Calculated properties

crystal  symmetry  method  hole effective mass (harmonic mean over directions) [m_e]
Sr2ZrTiN4  P4mm, no. 99  LMBJ  0.697